rev-vdW-DF2 predicts that the band of the Hf-Cl stretch of Cl bonded to Hf (one mode per cell) at the reacting site after the step (O)2HfCl2* + H2O → (O)2HfCl(OH)* + HCl (earlier: HfCl4 binds at O-H and loses Cl as HCl, then the grafted group loses Cl as HCl to another O-H) on hydroxylated monoclinic HfO2(-111) with terminal and bridging OH densities of 2.3 and 2.3 nm⁻² respectively (computational cell 1.3 nm² in area) (remark: such values missed their lab check in r2SCAN+rVV10; the product may have lower forms; less sure, as it couples to atoms that were held) has a vibrational frequency in the harmonic approximation of 360 cm-1.
DFT (r2SCAN) predicts that Cl replacing Ru at the coincidence heterointerface of RuAl(110) and the N-terminated (111) face of TiN (most favorable segregation site, 1 solute per 1.64 nm², supercell with 13:21 surface cells, rotation angle 11.3°, in-plane strains in TiN of 1.7% and -1.2%) (remark: an idealized interface, with no sites tried inside the TiN) has a shortest Cl-Al distance from the solute of 2.34 Å, a shortest Cl-Ru distance from the solute of 2.47 Å, a shortest Cl-N distance from the solute of 2.71 Å, a Bader charge of the Cl solute of -0.97 e and a V_Vor(Cl solute) of 13.3 Å³.